r2SCAN predicts that the (03$\bar{2}$) face of zinc gallium titanium nitride (ZnGa$_5$TiN$_7$) (#1) (remark: may be polar) has a surface energy of 2.00 J/m2. r2SCAN gives Hf$_4$Ge$_2$N$_3$ (#164) a density of 11.91 g/cm³, an energy above competing phases of 159 meV/atom, a cohesive energy of 6.57 eV/atom and a states at Fermi level of 0.25 per eV per atom.